Simulation summary

* monoclinic Zn5Ag2Ir (C2/m, monoclinic), neutral Zn-on-Ir antisite, 32-site supercell: DFT (r2SCAN) density of states within about 0.4 eV of the Fermi level 0.281 states/eV per atom